First-principles data

N on O's site in amorphous InGaZnO4 (cooled at 270 K/ps), at an O site originally bonded to Ga at 1.90 Å, Ga at 2.04 Å, In at 2.12 Å, In at 2.30 Å
functional: DD-PBE0
remark: a learned potential made the glass; not checked against measurements, and a related check on crystals missed; one site in one model
V_O filling energy per ½N$_2$ (charge 0 vacant, -1 occupied, ε$_F$ at the CBM, negative if energy is released): -0.32 eV
V_O filling energy per ½N$_2$ (charge +2 vacant, -1 occupied, ε$_F$ at the CBM, negative if energy is released): 0.11 eV

N occupying the oxygen site in a-In$_2$O$_3$, at an O site originally bonded to In at 2.09 Å, In at 2.10 Å, In at 2.17 Å
functional: HSE06 (relaxed in HSE06)
remark: a learned potential made the glass; not checked against measurements, and a related check on crystals missed; one site in one model
V_O filling energy per ½N$_2$ (charge 0 vacant, -1 occupied, ε$_F$ at the CBM, negative if energy is released): 1.27 eV
V_O filling energy per ½N$_2$ (charge +2 vacant, -1 occupied, ε$_F$ at the CBM, negative if energy is released): 2.07 eV

chlorine-on-oxygen substitutional defect in amorphous indium-gallium-zinc oxide (In:Ga:Zn molar ratio of 5:1:6), at an O site originally bonded to In at 2.14 Å, In at 2.20 Å, In at 2.21 Å
functional: HSE06 (relaxed in HSE06)
remark: a learned potential made the glass; not checked against measurements; one site in one model
V_O filling energy per ½Cl$_2$ (charge 0 vacant, +1 occupied, ε$_F$ at the CBM, negative if energy is released): -1.63 eV
V_O filling energy per ½Cl$_2$ (charge +2 vacant, +1 occupied, ε$_F$ at the CBM, negative if energy is released): -1.37 eV

fluorine incorporated in place of oxygen in an amorphous In-Ga-O network (In-to-Ga ratio of 3 to 1), at an O site originally bonded to In at 2.15 Å, In at 2.16 Å, In at 2.17 Å, In at 2.21 Å
functional: r2SCAN
remark: a learned potential made the glass; not checked against measurements; one site in one model
V_O filling energy per ½F$_2$ (charge 0 vacant, +1 occupied, ε$_F$ at the CBM, negative if energy is released): -5.03 eV
V_O filling energy per ½F$_2$ (charge +2 vacant, +1 occupied, ε$_F$ at the CBM, negative if energy is released): -4.69 eV

fluorine-on-oxygen substitutional defect in amorphous indium-gallium-zinc oxide (In:Ga:Zn molar ratio of 1:1:2), at an O site originally bonded to Zn at 1.93 Å, Zn at 2.01 Å, In at 2.08 Å, Zn at 2.11 Å
functional: HISS
remark: a learned potential made the glass; not checked against measurements; one site in one model
V_O filling energy per ½F$_2$ (charge 0 vacant, +1 occupied, ε$_F$ at the CBM, negative if energy is released): -3.55 eV
V_O filling energy per ½F$_2$ (charge +2 vacant, +1 occupied, ε$_F$ at the CBM, negative if energy is released): -5.22 eV

N on O's site in amorphous In-Ga-Zn oxide (In:Ga:Zn = 5:1:3), at an O site originally bonded to Zn at 2.10 Å, In at 2.10 Å, In at 2.12 Å, In at 2.33 Å
functional: DD-PBE0
remark: a learned potential made the glass; not checked against measurements, and a related check on crystals missed; one site in one model
V_O filling energy per ½N$_2$ (charge 0 vacant, -1 occupied, ε$_F$ at the CBM, negative if energy is released): 0.51 eV
V_O filling energy per ½N$_2$ (charge +2 vacant, -1 occupied, ε$_F$ at the CBM, negative if energy is released): 0.29 eV

chlorine incorporated in place of oxygen in an amorphous In-Ga-O network (In-to-Ga ratio of 1 to 2), at an O site originally bonded to Ga at 1.79 Å, Ga at 1.83 Å
functional: HSE06 (relaxed in HSE06)
remark: a learned potential made the glass; not checked against measurements; one site in one model
V_O filling energy per ½Cl$_2$ (charge 0 vacant, +1 occupied, ε$_F$ at the CBM, negative if energy is released): -0.07 eV
V_O filling energy per ½Cl$_2$ (charge +2 vacant, +1 occupied, ε$_F$ at the CBM, negative if energy is released): -2.58 eV

nitrogen-on-oxygen substitutional defect in amorphous indium-gallium-zinc oxide (In:Ga:Zn molar ratio of 10:1:1), at an O site originally bonded to Ga at 1.87 Å, In at 2.19 Å, In at 2.31 Å
functional: DD-PBE0
remark: a learned potential made the glass; not checked against measurements, and a related check on crystals missed; one site in one model
V_O filling energy per ½N$_2$ (charge 0 vacant, -1 occupied, ε$_F$ at the CBM, negative if energy is released): 0.17 eV
V_O filling energy per ½N$_2$ (charge +2 vacant, -1 occupied, ε$_F$ at the CBM, negative if energy is released): 0.51 eV

nitrogen incorporated in place of oxygen in an amorphous In-Zn-O network (In-to-Zn ratio of 2 to 1), at an O site originally bonded to In at 2.11 Å, In at 2.14 Å, In at 2.16 Å, Zn at 2.39 Å
functional: DD-PBE0
remark: a learned potential made the glass; not checked against measurements, and a related check on crystals missed; one site in one model
V_O filling energy per ½N$_2$ (charge 0 vacant, -1 occupied, ε$_F$ at the CBM, negative if energy is released): 1.27 eV
V_O filling energy per ½N$_2$ (charge +2 vacant, -1 occupied, ε$_F$ at the CBM, negative if energy is released): 2.66 eV

chlorine-on-oxygen substitutional defect in amorphous indium-gallium-zinc oxide (In:Ga:Zn molar ratio of 1:3:6), at an O site originally bonded to Ga at 1.83 Å, Zn at 2.04 Å, In at 2.13 Å
functional: r2SCAN
remark: a learned potential made the glass; not checked against measurements; one site in one model
V_O filling energy per ½Cl$_2$ (charge 0 vacant, +1 occupied, ε$_F$ at the CBM, negative if energy is released): -2.94 eV
V_O filling energy per ½Cl$_2$ (charge +2 vacant, +1 occupied, ε$_F$ at the CBM, negative if energy is released): -2.56 eV

F on O's site in amorphous In-Ga-Zn oxide (In:Ga:Zn = 1:3:2), at an O site originally bonded to Ga at 1.85 Å, In at 2.06 Å, In at 2.12 Å, Zn at 2.47 Å
functional: HSE06 (relaxed in HSE06)
remark: a learned potential made the glass; not checked against measurements; one site in one model
V_O filling energy per ½F$_2$ (charge 0 vacant, +1 occupied, ε$_F$ at the CBM, negative if energy is released): -3.50 eV
V_O filling energy per ½F$_2$ (charge +2 vacant, +1 occupied, ε$_F$ at the CBM, negative if energy is released): -4.75 eV

chlorine incorporated in place of oxygen in an amorphous Ga-Zn-O network (Ga-to-Zn ratio of 1 to 2), at an O site originally bonded to Ga at 1.83 Å, Ga at 1.85 Å, Zn at 1.99 Å
functional: HSE06
remark: a learned potential made the glass; not checked against measurements; one site in one model; includes a lasting rearrangement of the glass
V_O filling energy per ½Cl$_2$ (charge 0 vacant, +1 occupied, ε$_F$ at the CBM, negative if energy is released): -1.58 eV
V_O filling energy per ½Cl$_2$ (charge +2 vacant, +1 occupied, ε$_F$ at the CBM, negative if energy is released): -3.17 eV

N on O's site in amorphous In-Zn oxide (In:Zn = 1:5), mean over sites
functional: HSE06
remark: a learned potential made the glass; not checked against measurements, and a related check on crystals missed; the sites that gave a value needn't be typical
V_O filling energy per ½N$_2$ (charge 0 vacant, -1 occupied, ε$_F$ at the CBM, negative if energy is released): 0.64 eV
V_O filling energy per ½N$_2$ (charge +2 vacant, -1 occupied, ε$_F$ at the CBM, negative if energy is released): 0.96 eV

F on O's site in amorphous In-Ga oxide (In:Ga = 1:5), at an O site originally bonded to Ga at 1.84 Å, Ga at 1.90 Å, Ga at 1.98 Å
functional: HSE06
remark: a learned potential made the glass; not checked against measurements; one site in one model
V_O filling energy per ½F$_2$ (charge 0 vacant, +1 occupied, ε$_F$ at the CBM, negative if energy is released): -4.01 eV
V_O filling energy per ½F$_2$ (charge +2 vacant, +1 occupied, ε$_F$ at the CBM, negative if energy is released): -4.36 eV

fluorine incorporated in place of oxygen in an amorphous In-Ga-O network (In-to-Ga ratio of 2 to 1), at an O site originally bonded to Ga at 1.87 Å, Ga at 1.89 Å, In at 2.41 Å, In at 2.47 Å
functional: HSE06 (relaxed in HSE06)
remark: a learned potential made the glass; not checked against measurements; one site in one model
V_O filling energy per ½F$_2$ (charge 0 vacant, +1 occupied, ε$_F$ at the CBM, negative if energy is released): -4.34 eV

Cl on O's site in amorphous Ga-Zn oxide (Ga:Zn = 1:1), at an O site originally bonded to Ga at 1.83 Å, Ga at 1.84 Å, Zn at 1.98 Å
functional: DD-PBE0
remark: a learned potential made the glass; not checked against measurements; one site in one model
V_O filling energy per ½Cl$_2$ (charge 0 vacant, +1 occupied, ε$_F$ at the CBM, negative if energy is released): -0.76 eV
V_O filling energy per ½Cl$_2$ (charge +2 vacant, +1 occupied, ε$_F$ at the CBM, negative if energy is released): -3.79 eV

nitrogen-on-oxygen substitutional defect in amorphous indium-gallium-zinc oxide (In:Ga:Zn molar ratio of 4:2:3), mean over sites
functional: DD-PBE0
remark: a learned potential made the glass; not checked against measurements, and a related check on crystals missed; the sites that gave a value needn't be typical
V_O filling energy per ½N$_2$ (charge +2 vacant, -1 occupied, ε$_F$ at the CBM, negative if energy is released): -0.48 eV